{"formula": "BaTi2P2 (barium titanium phosphide)", "sg": "I4/mmm", "xc": "PET-OMat-S (machine-learned potential)", "lowest optical phonon frequency at Γ (imaginary shown as negative) [cm⁻¹]": 91.00}
{"formula": "intermetallic LaCuGa2", "sg": "R-3m", "xc": "PET-OMAD-S (machine-learned potential)", "lowest optical phonon frequency at Γ (imaginary shown as negative) [cm⁻¹]": 77.34}
{"formula": "ZnNiP (zinc nickel phosphide)", "sg": "I4/mmm", "xc": "PET-OMat-S (machine-learned potential)", "lowest optical phonon frequency at Γ (imaginary shown as negative) [cm⁻¹]": 110.3}
{"formula": "BaPbO3", "sg": "R3m", "xc": "r2SCAN", "lowest optical phonon frequency at Γ (imaginary shown as negative) [cm⁻¹]": 74.91}